Computed values

At the r²SCAN+D3(BJ) level, V_Pt[0] (4-fold site) in Ca2RhPt3Ga4 [#115] (30-site supercell, all Δμ = 0 relative to the elemental phases) shows an E_form of 2.27 eV.